Calculated properties

According to r2SCAN+rVV10//rev-vdW-DF2, the surface reaction Co(CH₂CHCH₂)* + H* = Co* + CH₃CHCH₂* on the Co/Si-terminated (110) facet of CoSi₂ (remark: this method puts whole depositions too far uphill) has a reaction energy (each species adsorbed separately) of -0.76 eV.